First-principles data

## a Si vacancy near the interface of SiO2 on 4H-SiC(11-20), 0.7 Å into the 4H-SiC from interface 2, at a site bonded to 3 C + 1 O
hybrid DFT (HSE06) results
remark: one site in one model; the defect moves or rebonds away from this site; includes a wider rearrangement of the stack; not converged with the cell's size; this method missed its lab check
transition level above valence band of 4H-SiC (+2/+1): 1.23 eV
transition level below conduction band of 4H-SiC (+2/+1): 1.90 eV
transition level above valence band of amorphous SiO2 (+2/+1): 3.34 eV
transition level below conduction band of amorphous SiO2 (+2/+1): 4.13 eV